Simulation summary

| Crystal | Space group | Case | Functional | Remark | Work function [eV] |
|---|---|---|---|---|---|
| Hf4RuRh3 | I4/mmm, #139 | (100) surface plane, 6.8 Å thick | PBEsol | - | 4.23 |
| ZrTa2WC4 | I-4m2, #119 | (100) surface plane, 11.2 Å thick | r2SCAN+SOC | - | 3.39 |
| Zr2Mo3Si4 | P21/c, #14 | (010) surface plane, 10.1 Å thick | r2SCAN+SOC | - | 3.65 |
| SrMg2Ag | - | (001)-oriented film, thickness ≈ 13 Å | PBEsol+D3(BJ) | - | 3.32 |
| ScNi2Al2 | P4/nmm, #129 | (100) surface plane, 3.8 Å thick | HSE12s | - | 3.94 |
| Mg4AgGa5 | P4/mmm | (110) surface, 4.2 Å film | r²SCAN | doubtful | 3.70 |
| AgIn4 | I4/m, #87 | (001) surface plane, 9.8 Å thick | r2SCAN+SOC | doubtful: the cells may differ in a second way, such as a distortion that only some of them made, so their differences needn't come from the stated change | 4.01 |
| SrPdP | I41md | (100) surface, 6.3 Å film | HSE06 | - | 3.58 |